Simulation summary

[r2SCAN+D3(BJ)+SOC] Ga₅InTe₃Se₃ [Cm, #8] (remark: doubtful: it includes the strain energy of another functional's geometry): E_f = -0.52 eV atom⁻¹
[HSE12s] YSc2Hf3Ir6 [Immm]: V/N = 17.4 Å³/atom
[PET-OMAD-S+D3(BJ) (machine-learned potential)] SnHfS₄ [Pmc2₁, #26], 2D form, number of layers: 1: cleaving energy = 0.52 J m⁻²
[AM05] AgSc₃CdMg [I4/mmm, #139]: N(E) within ~0.4 eV of E_F = 1.053 states/eV per atom
[DFT-r2SCAN] ordered Ba₀.₅Ca₀.₅Au [P4/mmm, #123], Zr atom occupying a Ca lattice site (Zr_{Ca}), 1 of 8 replaced: N(E) within ~0.4 eV of E_F = 0.679 states/eV per atom
[DFT-HSE06] magnesium cyanamide [I4̄2d, #122], (110) facet, film thickness 15.8 Å (remark: doubtful: the cells may differ in a second way, such as a distortion that only some of them made, so their differences needn't come from the stated change): surface energy = 0.37 J m⁻²
[DFT-r2SCAN] Sn₃GaZn₄Sr₂ [P4̄m2, #115], neutral vacant Sr site (Vac_{Sr}), simulation box of 30 atoms: N(E) within ~0.4 eV of E_F = 0.286 states/eV per atom
[WC] RuIr3 [P-6m2]: N(E) within ~0.4 eV of E_F = 1.014 states/eV per atom
[DFT-HSE06] A15 SnMo₃ [Pm3̄n, #223], Zr atom occupying a Mo lattice site (Zr_{Mo}), 1 of 24 replaced: substitutional energy = -0.80 eV
[DFT-PBEsol] PdPt₂Fe₃ [P2/m, #10], (001) facet, film thickness 6.5 Å: N(E) within ~0.2 eV of E_F = 0.908 states/eV per atom, spin polarisation of the electronic states near the Fermi level = -61.57 %, maximum local spin moment = 3.006 μ_B
[EAM (force field)] CoNi4 [I4/m]: K_0 = 179 GPa
[PET-MAD-S 1.6+D3(BJ) (machine-learned potential)] ReSTe [P1̄, #2]: G_H = 26.40 GPa, E_VRH = 67.02 GPa, Voigt-Reuss-Hill Poisson ratio ν_VRH = 0.270
[DFT-PBEsol] LiLaAg2P2 [P-3m1], (10-10) surface, 11.1 Å film: surface energy = 1.30 J m⁻²
[MACE-MPA-0 (machine-learned potential)] AlIn₆P₂As₅ [R3m, #160]: E_f = -0.26 eV atom⁻¹
[rVV10] WTlOBr4 [C2/m], neutral O vacancy, 28-atom cell: N(E) within ~0.4 eV of E_F = 0.635 states/eV per atom
[DFT-r2SCAN] Sn₂Pt₄YCa [P6̄m2, #187], neutral vacant Sn site (Vac_{Sn}), 32-atom cell, μ_i = μ_i(pure element): defect formation enthalpy ΔH_f = 2.64 eV
[HISS] NiBa₂P [R3m, #160], neutral vacant Ba site (Vac_{Ba}) (site 2 of 2), simulation box of 28 atoms: N(E) within ~0.4 eV of E_F = 0.454 states/eV per atom
[rVV10] SnPtS3Te [Cm], Bi substituting for Te (site 1 of 2), 1 in 4: N(E) within ~0.4 eV of E_F = 0.325 states/eV per atom
[r2SCAN+rVV10] Ga₃FeLa₃Ge₂ [P6̄2m, #189], (101̄0) facet, film thickness 12.3 Å: surface energy = 1.05 J m⁻²
[DFT-HSE06] ScKTe₄ [P4/nbm, #125]: theoretical band gap = 0.41 eV
[rVV10] titanium disulfide [P6₃mc, #186], 2D form, N = 5 layers (remark: doubtful: the smearing may have much effect on the result): EA = 5.92 eV
[vdW-DF3-opt1] AuTa₄C₃ [P6₃/mmc, #194], In atom occupying an Au lattice site (In_{Au}), dopant: In, 25%: N(E) within ~0.4 eV of E_F = 0.361 states/eV per atom
[DFT-r2SCAN] ordered Mg₀.₂₅Hg₀.₂₅Zn₀.₃₇₅Cd₀.₁₂₅S [Pm, #6]: m_e* = 0.17 m_0
[BEEF-vdW] AlNi₃YB [P6/mmm, #191], neutral interstitial C atom (Cᵢ), 36-atom cell, μ_i = μ_i(pure element) (remark: doubtful: it includes the strain energy of another functional's geometry): defect formation enthalpy ΔH_f = 2.14 eV
[DFT-PBEsol] CoRh₂Ti [C2/m, #12]: V/N = 12.9 Å³/atom
[DFT-r2SCAN] Ga₂Cu₆Ti₃Ta [Cm, #8]: mass density = 8.334 g/cm3, ⟨d_NN⟩ = 2.671 Å, unit-cell edge length a = 7.778 Å, lattice constant b = 7.387 Å, unit-cell edge length c = 6.175 Å, lattice angle β of the conventional cell = 108.3 degrees
[PET-OMat-S+D3(BJ) (machine-learned potential)] AgSbGa₂S₅ [P3m1, #156] (remark: without LO-TO splitting): highest optical phonon frequency at Γ = 409 cm⁻¹
[DFT-HSE06] ordered Sc₂S₀.₅Se₂.₅ [C2/m, #12], Br atom occupying a Se lattice site (Br_{Se}) (site 1 of 3), 1 of 15 replaced: N(E) within ~0.4 eV of E_F = 0.064 states/eV per atom
[vdW-DF] Cs4HCl2Br [P2/m], Rb substituting for Cs (next to 2 Br, 3 Cl and 1 H), 1 in 16: theoretical largest gap near E_F = 3.403 eV, theoretical gap between the highest occupied and lowest unoccupied levels = 3.403 eV
[SevenNet-l3i5 (machine-learned potential)] Mg6YAg4 [P-6m2], Li substituting for Mg (13-fold site), 1 in 18: substitutional energy = 0.04 eV
[DFT-r2SCAN] Ag₄CaP₂ [P4₂/mnm, #136], (001) facet, film thickness 10.2 Å: ⟨d_NN⟩ = 2.570 Å, film thickness measured between the outermost atomic centers = 8.637 Å, shortest interatomic distance = 2.437 Å
[r2SCAN+D3(BJ)] ordered NbMoS₃.₅Se₀.₅ [Pm, #6], neutral vacant S site (Vac_{S}) (site 6 of 7), simulation box of 24 atoms: mean radial displacement of the defect's first coordination shell (positive outward) = 0.066 Å, largest atomic shift in the host crystal = 0.286 Å